crystal	symmetry	system	theory	remark	magnetic moment per atom [μB per atom]
Co₂Ag₂CuRu intermetallic	C2/m	-	DFT (r2SCAN)	-	0.91
MnRhCoGa intermetallic	F-43m	(110)-oriented surface, 8.2 Å thick	hybrid DFT (HSE06)	-	1.41
ScAu₅ intermetallic	-	thin (010)-oriented layer, t ≈ 8 Å, outermost Au atoms replaced with Ni	DFT (r2SCAN)	-	0.21
iron nickel germanide (Fe₅Ni₆Ge)	-	thin (001)-oriented layer, ~10 Å thick, indexed on the ordered crystal's axes, outermost Fe replaced by Cr	DFT (r2SCAN)	-	1.67
strontium cobalt platinum oxide (Sr₂CoPtO₆)	I4/m	(100)-oriented surface, 7.9 Å thick	DFT (r2SCAN)	-	0.47
PtNi₂Cu₃ intermetallic	P3m1	(11-20)-oriented surface, 7.8 Å thick	DFT-PBEsol	-	0.17
Mn₂FeCo intermetallic	R3m	(11-20)-oriented surface, 6.1 Å thick	DFT-PBEsol	doubtful: the cells may be in different spin or electronic states, so their differences needn't come from the stated change	1.05
CoNiCu₃ intermetallic	Imm2	-	hybrid DFT (HSE06)	-	0.52
PrFeSi	P4/nmm	-	DFT (r2SCAN)	doubtful: the cell isn't fully relaxed	1.75
copper gold oxide (CuAuO₂)	P6₃/mmc	(10-10)-oriented surface, 5.2 Å thick	r2SCAN+D4	-	0.00
La2TiMn3B4	C222	-	DFT-PBEsol	-	0.20
Fe2Co7Al3	Immm	-	DFT-PBEsol	-	1.14
Mn₂Pd₄InBi intermetallic	C2/m	-	DFT-PBEsol	-	1.08
nickel tungstate (NiWO₄)	P2₁/c	(001)-oriented surface, 10.0 Å thick	DFT-PBEsol	-	0.33
potassium rubidium rhenium bromide (KRbReBr₆)	F-43m	-	mTASK	not the ground state	0.33
MgMnRhPt	F-43m	-	TASK	-	1.19